Calculated properties

Crystal  System  Method  Remark  Result
gaseous SiMe3(CF3)  name: trimethyl(trifluoromethyl)silane  CCSD(T)//ωB97X-D3(BJ)  not checked against measurements  VIE 11.37 eV; adiabatic ionization energy (AIE) 9.94 eV
gaseous Sn(OEt)4  name: tetraethoxotin  B2GP-PLYP-D3(BJ)//ωB97X-D3(BJ)  not checked against measurements  VIE 9.91 eV; adiabatic ionization energy (rearranged cation) 8.34 eV; adiabatic electron affinity 1.08 eV; vertical electron detachment energy of the anion 2.55 eV
gaseous Zr(SiMe3)(OMe)3  name: trimethoxo(trimethylsilyl)zirconium  r2SCAN-D4//ωB97X-D3(BJ)  not checked against measurements  VIE 7.14 eV; adiabatic ionization energy (AIE) 6.54 eV
gaseous Si(GeH3)(NMe2)3  name: tris(dimethylamino)(germyl)silane  r2SCAN-D4//ωB97X-D3(BJ)  not checked against measurements  VIE 7.10 eV; adiabatic ionization energy (AIE) 6.98 eV
gaseous SnMe3(NiPr2)  name: (diisopropylamido)trimethyltin  PBE0-D3(BJ)//ωB97X-D3(BJ)  not checked against measurements  VIE 6.99 eV; adiabatic ionization energy (AIE) 6.57 eV
gaseous TeCl(OtBu)  name: (tert-butoxo)chlorotellurium  B2GP-PLYP-D3(BJ)//ωB97X-D3(BJ)  not checked against measurements  VIE 8.15 eV; adiabatic ionization energy (AIE) 8.00 eV; vertical EA 0.28 eV; adiabatic electron affinity 1.92 eV; vertical electron detachment energy of the anion 3.16 eV
gaseous LaCl2(OtBu)  name: (tert-butoxo)dichlorolanthanum  r2SCAN-D4//ωB97X-D3(BJ)  not checked against measurements  VIE 9.19 eV; adiabatic ionization energy (AIE) 8.74 eV; vertical EA 1.02 eV; adiabatic electron affinity 1.08 eV; vertical electron detachment energy of the anion 1.20 eV
gaseous W(CO)4(NMe3)  name: tetracarbonyl(trimethylamine)tungsten  ωB97M-V//ωB97X-D3(BJ)  not checked against measurements  VIE 7.12 eV; vertical EA 0.78 eV; adiabatic electron affinity 1.14 eV; vertical electron detachment energy of the anion 1.57 eV
gaseous SeCl(NEt2)  name: chloro(diethylamido)selenium  ωB97M-V//ωB97X-D3(BJ)  not checked against measurements  VIE 8.58 eV; adiabatic electron affinity (anion is a weakly bound complex of fragments) 1.76 eV; anion vertical detachment energy (anion consists of loosely bound fragments) 4.27 eV
gaseous CrO2(OH)(OtBu)  name: (tert-butoxo)(hydroxo)dioxochromium  B2GP-PLYP-D3(BJ)//ωB97X-D3(BJ)  not checked against measurements; the double hybrid and the other functionals disagree; spin-contaminated  VIE 13.75 eV; adiabatic electron affinity 1.22 eV; vertical electron detachment energy of the anion 1.73 eV
gaseous La(NH2)(OEt)2  name: amidodiethoxolanthanum  CCSD(T)//ωB97X-D3(BJ)  not checked against measurements  VIE 8.39 eV; adiabatic ionization energy (AIE) 7.44 eV; vertical EA 0.34 eV
gaseous ScCl2(NHtBu)  name: (tert-butylamido)dichloroscandium  CCSD(T)//ωB97X-D3(BJ)  not checked against measurements  VIE 9.25 eV; adiabatic ionization energy (rearranged cation) 8.32 eV; adiabatic electron affinity 1.06 eV; vertical electron detachment energy of the anion 1.26 eV
gaseous TaCl3(OEt)  name: trichloro(ethoxo)tantalum  CCSD(T)//ωB97X-D3(BJ)  not checked against measurements  VIE 7.06 eV; adiabatic ionization energy (AIE) 6.29 eV; vertical EA 0.73 eV; adiabatic electron affinity 1.69 eV; vertical electron detachment energy of the anion 2.42 eV
gaseous Ti(C5Me5)H3  name: trihydrido(pentamethylcyclopentadienyl)titanium  ωB97M-V//ωB97X-D3(BJ)  not checked against measurements  VIE 8.44 eV; adiabatic ionization energy (rearranged cation) 7.07 eV; vertical EA 0.61 eV; adiabatic electron affinity 1.09 eV; vertical electron detachment energy of the anion 1.33 eV
gaseous Sc(vinyl)3  name: trivinylscandium  PBE0-D3(BJ)//ωB97X-D3(BJ)  not checked against measurements  VIE 8.69 eV; adiabatic ionization energy (rearranged cation) 5.04 eV; adiabatic EA (anion rearranges during geometry optimization) 0.32 eV; VDE (rearranged anion) 0.85 eV
gaseous Fe(CO)4(N2)  name: tetracarbonyl(dinitrogen)iron  r2SCAN-D4//ωB97X-D3(BJ)  not checked against measurements; the double hybrid and the other functionals disagree  VIE 8.46 eV; adiabatic ionization energy (AIE) 7.87 eV; vertical EA 0.61 eV; adiabatic electron affinity (anion is a weakly bound complex of fragments) 1.94 eV
gaseous Ga(SiCl3)Cl2  name: dichloro(trichlorosilyl)gallium  CCSD(T)//ωB97X-D3(BJ)  not checked against measurements  VIE 10.66 eV; adiabatic ionization energy (AIE) 9.83 eV; vertical EA 0.97 eV; adiabatic electron affinity 2.04 eV; vertical electron detachment energy of the anion 3.20 eV
gaseous MoO2H(iPr-amd)  name: (N,N'-diisopropylacetamidinato)hydridodioxomolybdenum  ωB97M-V//ωB97X-D3(BJ)  not checked against measurements  VIE 8.48 eV; adiabatic ionization energy (rearranged cation) 6.18 eV; adiabatic electron affinity 1.09 eV; vertical electron detachment energy of the anion 2.34 eV
gaseous Fe(CO)3(py)  name: tricarbonyl(pyridine)iron  PBE0-D3(BJ)//ωB97X-D3(BJ)  not checked against measurements  VIE 6.76 eV; vertical EA 0.87 eV; adiabatic electron affinity 1.17 eV; vertical electron detachment energy of the anion 1.31 eV
gaseous Al(EtCp)Me  name: (ethylcyclopentadienyl)(methyl)aluminium  CCSD(T)//ωB97X-D3(BJ)  not checked against measurements  VIE 5.97 eV; adiabatic ionization energy (AIE) 4.93 eV; vertical EA 0.40 eV; adiabatic EA (anion rearranges during geometry optimization) 1.13 eV; VDE (rearranged anion) 2.06 eV
gaseous WCl4(OiPr)2  name: tetrachlorodiisopropoxotungsten  r2SCAN-D4//ωB97X-D3(BJ)  not checked against measurements  VIE 9.53 eV; vertical EA 2.73 eV; adiabatic electron affinity 3.03 eV; vertical electron detachment energy of the anion 3.15 eV
gaseous PtCl2(cod)  name: dichloro(1,5-cyclooctadiene)platinum  r2SCAN-D4//ωB97X-D3(BJ)  not checked against measurements  VIE 8.53 eV; adiabatic ionization energy (AIE) 8.62 eV; vertical EA 0.43 eV; adiabatic electron affinity 1.18 eV; vertical electron detachment energy of the anion 1.85 eV
gaseous Sc(NHMe)3  name: tris(methylamido)scandium  r2SCAN-D4//ωB97X-D3(BJ)  not checked against measurements  VIE 7.23 eV; adiabatic ionization energy (AIE) 7.27 eV
gaseous SbMe2(NHtBu)  name: (tert-butylamido)dimethylantimony  PBE0-D3(BJ)//ωB97X-D3(BJ)  not checked against measurements  VIE 7.97 eV; adiabatic ionization energy (AIE) 7.21 eV